Simulation summary

Crystal, Space group, System, Functional, Remark, Result
HI* + O* → OH* + I* step on the Al-terminated (10-11) facet of Ni2Al3, -, -, RPBE//rev-vdW-DF2, -, activation barrier from the separately adsorbed reactants 0.20 eV
SrF2, Fm-3m, "cleavage on the (111) plane, fluorite-type structure, cut between atomic planes 1.67 Å apart, with F outermost on both sides", HSE06 on r2SCAN geometries, not checked against measurements, "relaxed work of separation (both faces together, in the 1×1 cell) 0.723 J/m²"
gas-phase dissociation ScH(iPr)2 → Sc(iPr)2 + H, -, -, CCSD(T)//ωB97X-D3(BJ), not checked against measurements, bond dissociation energy at 0 K 3.31 eV
hexagonal La2O3, P-3m1, "Al on La's site next to N on O's site, charge +4, at a 4-fold site of O, C1 symmetry", RPBE at r2SCAN's lattice, -, mean distance from N to 2 O neighbours (for the defect's N) 1.365 Å; mean distance from Al to 3 O neighbours (for the defect's Al) 1.777 Å
the gas-phase ligand exchange Ti(CH3)Cl3 + SiH(CH3)3 → TiH(CH3)Cl2 + SiCl(CH3)3, -, -, r2SCAN-D4//ωB97X-D3(BJ), not checked against measurements, reaction enthalpy at 298 K 86.4 kJ/mol
gaseous Zr(SiMe3)Cl3, -, name: trichloro(trimethylsilyl)zirconium, binary-encounter-Bethe (BEB) theory on G0W0 levels//ωB97X-D3(BJ), not checked against measurements, "electron-impact ionization rate coefficient (Maxwellian electrons, kT = 2 eV) 7.3e-16 m³/s; electron-impact ionization rate coefficient (Maxwellian electrons, kT = 3 eV) 6.1e-15 m³/s; electron-impact ionization rate coefficient (Maxwellian electrons, kT = 5 eV) 4e-14 m³/s; electron-impact ionization rate coefficient (Maxwellian electrons, kT = 10 eV) 2.1e-13 m³/s"
4H-SiC, P63mc, "Nb on Si's site, 4H polytype, quasi-cubic (k) Si site, charge -1, 2 unpaired electrons", r²SCAN, "rough, as its electronic state depends on the k-points", displacement of Nb from the lattice site 0.26 Å
clean InAs(110), -, "reaction AlMe3 → AlMe2* + Me* (dissociative adsorption), A = 1.57 nm² per surface cell", ωB97M-V//r2SCAN+rVV10, not checked against measurements, "adsorption energy before reaction (negative if bound) -1.22 eV; reaction energy (from the separated reactants to the product) -1.17 eV; reaction energy (from the separated reactants to the product, at the best site found) -1.08 eV"
reaction Ir(EtCp)(chd)* + H* → Ir(chd)* + EtCpH* on Ir(100), -, "EtCpH: 1-ethylcyclopentadiene, chd: 1,3-cyclohexadiene", RPBE//rev-vdW-DF2, "this method puts whole depositions too far uphill; an adsorbed state has a lower form, perhaps behind a barrier", reaction energy (each species adsorbed separately) -2.70 eV
amorphous Ga-Zn-O with Ga:Zn = 2:1, -, "O atom (of a hydroxyl; neighbours Ga at 1.91 Å (which has 5 O), Zn at 1.93 Å (4 O); H at 0.984 Å; 0.98 Å from the defect) at interstitial H (charge +1; as a hydroxyl; nearest metals Ga at 2.4 Å, Ga at 2.5 Å, Zn at 2.5 Å, Ga at 2.6 Å and Ga at 3.4 Å)", HSE06 on r2SCAN geometries, such values missed their lab check; a learned potential made the glass; includes a lasting rearrangement of the glass, quadrupole coupling C_Q of ¹⁷O -5.65 MHz; field-gradient asymmetry η 0.76
wurtzite aluminum nitride, -, "yttrium–magnesium complex (Y_Al–Mg_Al), minimum-energy configuration at every charge state", DD-r2SCAN, not checked against measurements, "relaxation volume (charge +1, Fermi level at the valence band top) 16.8 Å³; relaxation volume (charge +1, Fermi level at the conduction band bottom) 23.8 Å³; slope of the formation energy with tensile biaxial strain in the (001) plane (charge +1, Fermi level at the valence band top) -355 meV/%; slope of the formation energy with tensile strain under uniaxial stress along [100] (charge +1, Fermi level at the valence band top, minimum over orientations) -142 meV/%; slope of the formation energy with tensile strain under uniaxial stress along [100] (charge +1, Fermi level at the valence band top, maximum over orientations) -109 meV/%"
amorphous 5:1:6 indium-gallium-zinc oxide, -, "Zn atom (bonded to 5 O at 2.02 to 2.13 Å), quenched structure 7, no defects", r²SCAN, such values missed their lab check; a learned potential made the glass, quadrupole coupling C_Q of ⁶⁷Zn 23.2 MHz; field-gradient asymmetry η 0.28
the gas-phase oxidative addition Ir(hfac)(CO)2 + N2H4 → Ir(hfac)(NH2)2(CO)2, -, hfac: hexafluoroacetylacetonate, ωB97X-D3(BJ), -, Hirshfeld charge on the Ir in the product 0.34 e
six-coordinate site of α-AlF3(01-12), -, "reaction Al* + 3 F* + 2 SiH4(g) → Al vacancy + AlH2F(g) + 2 SiH3F(g) at a top Al atom (originally bonded to 6 F), surface area of 1.92 nm² per cell", HSE06-D3(BJ)//r2SCAN+rVV10, r2SCAN+rVV10 missed its lab check on which materials etch, overall reaction energy per atom removed 6.41 eV
amorphous 1:2:1 indium-gallium-zinc oxide, -, "Ga atom (bonded to 4 O and 1 H; to 4 O without the defect; 1.88 Å from the defect) at interstitial H (charge -1; as H on metal; nearest metals Zn at 1.7 Å, Ga at 1.9 Å, Zn at 2.4 Å, Ga at 2.5 Å and In at 3.4 Å)", HSE06 on r2SCAN geometries, such values missed their lab check; a learned potential made the glass; usually not the lowest form at this charge, quadrupole coupling C_Q of ⁷¹Ga -21.8 MHz
reaction Al(acac)(CH3)* → Al(CH3)* + acac* on Al/Cu-terminated θ-CuAl2(101), -, acac: acetylacetonate, RPBE//rev-vdW-DF2, this method puts whole depositions too far uphill, reaction energy (each species adsorbed separately) 0.19 eV
gas-phase ion-pair formation e⁻ + SeH(OSiMe3) → SeH⁻ + OSiMe3⁺ (rearranged) + e⁻, -, -, CCSD(T)//ωB97X-D3(BJ), not checked against measurements, thermochemical threshold energy at 0 K 6.62 eV
pre-reactive complex for the protonolysis reaction In(NH2)2F + NH3 → In(NH2)3 + HF in the gas phase, -, calculated as a singlet, ωB97X-D3(BJ), -, entropy at 298 K and 1 bar relative to the separated reactants -133.6 J/(mol K); total Hirshfeld charge on the first reactant's atoms -0.26 e
amorphous In-Ga-O with In:Ga = 1:1, -, "In atom (bonded to 5 O at 2.04 to 2.26 Å) (the lower in coupling of 2 such), quenched structure 6, no defects", r²SCAN, "such values missed their lab check, which had only other elements; a learned potential made the glass", quadrupole coupling C_Q of ¹¹⁵In -187 MHz; field-gradient asymmetry η 0.51
amorphous In-Ga-O with In:Ga = 2:1, -, "In atom (bonded to 4 O and 1 H; to 5 O without the defect; 1.82 Å from the defect) at an O vacancy with one H 4.3 Å away (charge -1; as H on metal; the missing O was bonded to 2 In and 1 Ga; the metals nearest to the vacant site are In at 1.8 Å, In at 2.0 Å, In at 2.2 Å, In at 2.3 Å and In at 3.8 Å)", r²SCAN, "not checked against measurements; a learned potential made the glass; it may ionize in a larger cell; metals trap two of the electrons, and in HSE06 such forms are almost never as stable as charge +1; without the cell's charged background, about 0.2 eV higher per unit of positive charge; with the core hole its sign may differ", initial-state In 1s binding-energy shift (relative to its element's mean in the defect-free film) 0.24 eV; initial-state In 1s binding-energy shift (relative to the same atom without the defect) 0.11 eV
"SiO2(101) (α-cristobalite, 4.9 single silanols/nm²)", -, "band of the Si-O stretch of O bonded to Si and Y (the lower in wavenumber of 2 such; one mode per cell) at the reacting site after the step Y-O-H* + HfCl4 → Y-O-HfCl3* + HCl (earlier: YCp3 binds at O-H and loses Cp as CpH, then H2O replaces the grafted group's Cp with OH, releasing CpH (twice)), in-plane cell area of 1.6 nm²", PBEsol, "such values missed their lab check in r2SCAN+rVV10; another conformer than in r2SCAN+rVV10; one OH had gained or lost an atom beforehand, which the equation doesn't show; the product may have lower forms", harmonic wavenumber 1002 cm-1
Pd_Cu in the outermost atomic layer of Cu(111), -, -, rev-vdW-DF2, -, height of Pd above the clean surface's top atoms 0.09 Å; displacement of Pd from the lattice site 0.09 Å; distance from Pd to the nearest Cu 2.58 Å; Bader charge of Pd -0.36 e; largest displacement of a host atom 0.04 Å
SiClI3* dissociation to SiI3* + Cl* on the CoSi2(110) surface exposing both Co and Si, -, -, harmonic transition-state theory on optB88-vdW//rev-vdW-DF2, "the same calculation in rev-vdW-DF2 missed its lab check on barriers; a lower path, on which other bonds change too, may exist", "log10 of the forward rate constant in s⁻¹ (200 °C) 8.1; log10 of the forward rate constant in s⁻¹ (300 °C) 9.0; log10 of the forward rate constant in s⁻¹ (400 °C) 9.6; log10 of the backward rate constant in s⁻¹ (300 °C, per site at unit coverages) -0.2; log10 of the reaction probability per collision from the gas (300 °C) 0.0"
2H-phase MoTe2 (P63/mmc) with 2.08% N-for-Te substitution (dopant concentration 5.4×10²⁰ cm⁻³), -, "periodically doped bulk layered solid, neutral dopants, cell held at the pristine r2SCAN+rVV10 size and shape, no spin-orbit interaction", r2SCAN on r2SCAN+rVV10 geometries, not checked against measurements; its carriers are neither clearly free nor bound, energy of the conduction valley at K relative to the band edge (undoped host) 0.139 eV; change on doping in the energy of the conduction valley at K relative to the band edge -0.111 eV; depth of the valence valley at K below the valence band edge (undoped host) 0.071 eV